With ωB97M-V//ωB97X-D3(BJ), we obtain for the loss of F⁻ from MoHF5 on gas-phase electron attachment to leave neutral MoHF4 (remark: not checked against measurements) a thermochemical threshold energy at 0 K of -0.07 eV.
With r²SCAN-D4//ωB97X-D3(BJ), we obtain for the gas-phase dissociative ionization e⁻ + CuCl(CNMe) → Cu(CNMe)⁺ + Cl + 2 e⁻ (CNMe: methyl isocyanide) (remark: not checked against measurements) a thermochemical threshold energy at 0 K of 11.12 eV.
Calculations on the gas-phase dissociative ionization e⁻ + Ni(MeCp) → Ni⁺ + MeCp + 2 e⁻ with CCSD(T)//ωB97X-D3(BJ) (remark: not checked against measurements; a large triples correction) yield a thermochemical threshold energy at 0 K of 10.76 eV.
With PBE0-D3(BJ)//ωB97X-D3(BJ), we obtain for the gas-phase ion-pair formation e⁻ + BCl(OH2) → B(OH2)⁺ + Cl⁻ + e⁻ (remark: not checked against measurements) a thermochemical threshold energy at 0 K of 7.92 eV.
Calculations on the gas-phase ion-pair formation e⁻ + H2 → H⁺ + H⁻ + e⁻ (parent molecule: hydrogen) with B2GP-PLYP-D3(BJ)//ωB97X-D3(BJ) (remark: not checked against measurements) yield a thermochemical threshold energy at 0 K of 17.41 eV.
With r²SCAN-D4//ωB97X-D3(BJ), we obtain for the gas-phase dissociative ionization e⁻ + GaCl3(NCMe) → GaCl2(NCMe)⁺ + Cl + 2 e⁻ (NCMe: acetonitrile) (remark: not checked against measurements) a thermochemical threshold energy at 0 K of 10.76 eV.
Calculations on dissociative electron ionisation of an isolated WF3 molecule into WF2⁺, atomic fluorine and 2 outgoing electrons with CCSD(T)//ωB97X-D3(BJ) (remark: not checked against measurements; a ground state's spin is unsure) yield a thermochemical threshold energy at 0 K of 13.75 eV.
Calculations on the gas-phase DEA reaction LaCl2(NCO) + e⁻ → LaCl(NCO)⁻ + Cl with ωB97M-V//ωB97X-D3(BJ) (remark: not checked against measurements) yield a thermochemical threshold energy at 0 K of 4.04 eV.
With CCSD(T)//ωB97X-D3(BJ), we obtain for the gas-phase electron-impact dissociative ionization e + YCl2(NCO) → YCl2⁺ + NCO + 2e (remark: not checked against measurements) a thermochemical threshold energy at 0 K of 12.00 eV.
With B2GP-PLYP-D3(BJ)//ωB97X-D3(BJ), we obtain for the gas-phase ion-pair formation e⁻ + In(vinyl)2 → In(vinyl)⁺ + C2H3⁻ + e⁻ (remark: not checked against measurements) a thermochemical threshold energy at 0 K of 8.23 eV.
With ωB97M-V//ωB97X-D3(BJ), we obtain for the gas-phase dissociative ionization e⁻ + NiCl2(NCMe) → NiCl2⁺ + MeCN + 2 e⁻ (NCMe: acetonitrile) (remark: not checked against measurements; a ground state's spin is unsure; spin-contaminated) a thermochemical threshold energy at 0 K of 12.29 eV.
Calculations on the gas-phase ion-pair formation e⁻ + c-C4H2F4 → C4HF4⁺ (SMILES FC1(F)[C]=CC1(F)F) (rearranged) + H⁻ + e⁻ (parent molecule: 3,3,4,4-tetrafluorocyclobutene) with PBE0-D3(BJ)//ωB97X-D3(BJ) (remark: not checked against measurements) yield a thermochemical threshold energy at 0 K of 11.86 eV.
With r²SCAN-D4//ωB97X-D3(BJ), we obtain for the gas-phase dissociative ionization e⁻ + SiF3(hfac) → SiF2(hfac) + F⁺ + 2 e⁻ (hfac: hexafluoroacetylacetonato) (remark: not checked against measurements) a thermochemical threshold energy at 0 K of 21.86 eV.
Calculations on the gas-phase dissociative electron attachment e⁻ + WO3 → WO2 + O⁻ with r²SCAN-D4//ωB97X-D3(BJ) (remark: not checked against measurements) yield a thermochemical threshold energy at 0 K of 4.88 eV.
Calculations on the gas-phase ion-pair formation e⁻ + MoCl3(PMe3) → MoCl3⁻ + PMe3⁺ + e⁻ with ωB97M-V//ωB97X-D3(BJ) (remark: not checked against measurements; a ground state's spin is unsure) yield a thermochemical threshold energy at 0 K of 6.72 eV.
With r²SCAN-D4//ωB97X-D3(BJ), we obtain for the gas-phase DEA reaction CHF2I + e⁻ → CHF2⁻ + I (remark: not checked against measurements) a thermochemical threshold energy at 0 K of 1.68 eV.
Calculations on the polar dissociation of an isolated GeOI molecule to GeI⁺ and O⁻ by electron impact with PBE0-D3(BJ)//ωB97X-D3(BJ) (remark: not checked against measurements) yield a thermochemical threshold energy at 0 K of 9.95 eV.
Calculations on the gas-phase DEA reaction YBr2(NH2) + e⁻ → YBr(NH2)⁻ + Br with CCSD(T)//ωB97X-D3(BJ) (remark: not checked against measurements) yield a thermochemical threshold energy at 0 K of 3.43 eV.
Calculations on the gas-phase electron-impact dissociative ionization AsFCl + e⁻ → F⁺ + AsCl + 2e⁻ with r²SCAN-D4//ωB97X-D3(BJ) (remark: not checked against measurements) yield a thermochemical threshold energy at 0 K of 21.92 eV.
With r²SCAN-D4//ωB97X-D3(BJ), we obtain for the gas-phase dissociative ionization e⁻ + Te(iPr)F → TeF + iPr⁺ + 2 e⁻ (remark: not checked against measurements) a thermochemical threshold energy at 0 K of 9.38 eV.
With PBE0-D3(BJ)//ωB97X-D3(BJ), we obtain for the gas-phase dissociative electron attachment e⁻ + MoO2(OiPr) → MoO2 + OiPr⁻ (remark: not checked against measurements) a thermochemical threshold energy at 0 K of 2.80 eV.
With PBE0-D3(BJ)//ωB97X-D3(BJ), we obtain for the gas-phase ion-pair formation e⁻ + GaH(PH3) → Ga(PH3)⁺ + H⁻ + e⁻ (remark: not checked against measurements) a thermochemical threshold energy at 0 K of 7.50 eV.
With CCSD(T)//ωB97X-D3(BJ), we obtain for the Pb⁻ + OH channel in DEA to Pb(OH) in the gas phase (remark: not checked against measurements) a thermochemical threshold energy at 0 K of 2.32 eV.
Calculations on the gas-phase dissociative electron attachment e⁻ + AlMe(CF3) → AlMe + CF3⁻ with PBE0-D3(BJ)//ωB97X-D3(BJ) (remark: not checked against measurements) yield a thermochemical threshold energy at 0 K of 0.37 eV.
With ωB97M-V//ωB97X-D3(BJ), we obtain for the gas-phase dissociative ionization e⁻ + BMe2(StBu) → BMe2 + StBu⁺ (rearranged) + 2 e⁻ (remark: not checked against measurements) a thermochemical threshold energy at 0 K of 10.85 eV.
Calculations on the gas-phase dissociative electron attachment e⁻ + InMeI → InMe + I⁻ with B2GP-PLYP-D3(BJ)//ωB97X-D3(BJ) (remark: not checked against measurements) yield a thermochemical threshold energy at 0 K of -1.22 eV.
Calculations on the gas-phase dissociative ionization e⁻ + AlMeEt → AlMe + C2H5⁺ + 2 e⁻ with CCSD(T)//ωB97X-D3(BJ) (remark: not checked against measurements) yield a thermochemical threshold energy at 0 K of 9.68 eV.
Calculations on the gas-phase dissociative electron attachment e⁻ + HfCl4(py) → HfCl3(py)⁻ (rearranged) + Cl (py: pyridine) with ωB97M-V//ωB97X-D3(BJ) (remark: not checked against measurements) yield a thermochemical threshold energy at 0 K of 2.63 eV.
With ωB97M-V//ωB97X-D3(BJ), we obtain for the gas-phase ion-pair formation e⁻ + APTES → CH3CH2OSi(OCH2CH3)CH2CH2CH2NH2⁺ (rearranged) + OEt⁻ + e⁻ (parent molecule: (3-aminopropyl)triethoxysilane) (remark: not checked against measurements) a thermochemical threshold energy at 0 K of 7.22 eV.
Calculations on the polar dissociation of an isolated RhOCl molecule to RhCl⁺ and O⁻ by electron impact with PBE0-D3(BJ)//ωB97X-D3(BJ) (remark: not checked against measurements) yield a thermochemical threshold energy at 0 K of 11.27 eV.
Calculations on the gas-phase dissociative electron attachment e⁻ + VI4 → VI3 + I⁻ with B2GP-PLYP-D3(BJ)//ωB97X-D3(BJ) (remark: not checked against measurements; an electronic state is unsure) yield a thermochemical threshold energy at 0 K of -0.30 eV.
Calculations on the gas-phase dissociative electron attachment e⁻ + SiOClBr → SiOBr⁻ + Cl with PBE0-D3(BJ)//ωB97X-D3(BJ) (remark: not checked against measurements) yield a thermochemical threshold energy at 0 K of 1.07 eV.